Simulation summary

At the r2SCAN+rVV10 shifted to the HSE06 gap level, AlSnBrCl4 (space group C2/m) shows an index of refraction for b-polarized light (589 nm) of 1.85, a refractive index (589 nm, 32° from c) of 1.86 and a RI at 589 nm (vibration direction 57° from a) of 1.91.

At the r²SCAN level, Rb6CuSi2O8 (space group P-1) shows a theoretical band-gap energy of 1.68 eV.

At the r²SCAN level, AgCO3 (space group C2/c) shows an effective mass of holes at 12° to the bc-plane normal of 0.66 m0, an effective mass of holes in the b direction of 3.3 m0 and a hole band mass in a direction inclined at 12° to [001] of 9.8 m0.

According to r2SCAN+rVV10, Cs3Hg2Br5Cl2 (space group I4/mmm) has an energy above hull (E_hull) of 28 meV/atom, an E_coh of 2.56 eV/atom, a theoretical density of 4.92 g/cc and a formation energy per atom including spin-orbit coupling of -1.399 eV/atom.

At the r²SCAN level, MgNi3Sn3 intermetallic (space group R-3) shows an orbital-resolved DOS at EF for Ni 3d (eV⁻¹ per Ni atom) of 0.35, an orbital-resolved DOS at EF for Sn 5s (eV⁻¹ per Sn atom) of 0.038 and an orbital-resolved DOS at EF for Sn 5p (eV⁻¹ per Sn atom) of 0.28.

According to r²SCAN, the potassium sodium protactinium oxide K2NaPaO4 (space group P2/m) has an energy separation ΔE to the next valence band of 0.52 eV.

At the r²SCAN level, Mg6ZnGa2 intermetallic (space group Immm) shows a DOS(EF) of 0.44 per eV per atom.

According to r²SCAN, Ca5La intermetallic (space group P4/mmm) has an absorption cross section per unit volume of a small sphere in water from 400 to 700 nm of 61 μm²/μm³ and an absorption cross section per unit volume of a small sphere in water from 700 to 1350 nm of 6.3 μm²/μm³.

At the r²SCAN level, the samarium molybdenum oxide Sm2MoO6 (space group C2/c) shows an electron effective mass in a direction tilted 8 degrees from the c axis of 4.2 m0, an effective mass of electrons at an angle of 8° to the normal of the (100) plane of 22 m0 and an electron effective mass along the b axis of 31 m0.

According to r²SCAN, La2NiCu (space group Amm2) has a nickel electric field gradient (Vzz) of 4.08 ×10²¹ V/m², a Ni-site field-gradient asymmetry parameter of 0.83, a magnitude of the Ni quadrupole coupling constant of 16.0 MHz, a highest ν_NQR(Ni) of 8.87 MHz, a copper electric field gradient (Vzz) of 5.02 ×10²¹ V/m² and a Cu-site field-gradient asymmetry parameter of 0.74.

At the r2SCAN+rVV10 level, C12H9FN2O (space group Cc) shows a linear pressure coefficient of Eg of -53.1 meV/GPa, a theoretical band gap volume deformation potential of 0.63 eV, a theoretical volume deformation potential of the minimum direct band gap of 0.47 eV and a bulk modulus −V(∂P/∂V) of 11.9 GPa.

At the r²SCAN level, LaPdGe (space group P-6m2) shows a B/G of 3.76, a longitudinal acoustic velocity of 3.82 km/s, a transverse elastic wave velocity vt of 1.69 km/s, a Debye velocity of 1.91 km/s, a θD of 201 K and a κ_min of 0.50 W/m-K.